First-principles data

When tetragonal Co-Ni-Cu compound CoNiCu$_3$ in I4mm is calculated with EAM (force field), the Voigt–Reuss–Hill shear modulus is 60.16 GPa, the Young's modulus (Voigt–Reuss–Hill average) is 157.4 GPa, the C$_{11}$ is 248.6 GPa, the C$_{12}$ is 57.68 GPa, the C$_{13}$ is 112.7 GPa and the C$_{33}$ is 169.7 GPa.

When monoclinic La$_5$AsP$_3$Sb in Cm is calculated with MACE-MPA-0 (machine-learned potential), the Voigt–Reuss–Hill shear modulus is 40.96 GPa, the Young's modulus (Voigt–Reuss–Hill average) is 100.6 GPa, the highest zone-center phonon frequency of the computed cell is 238.2 1/cm, the excess enthalpy over a mechanical mixture of C2/m La$_5$P$_4$Sb and C2/m La$_5$As$_4$Sb is 2.659 meV atom⁻¹, the Voigt-Reuss-Hill Poisson ratio ν$_{VRH}$ is 0.228 and the longitudinal wave velocity of the polycrystalline aggregate is 4.585 km s⁻¹.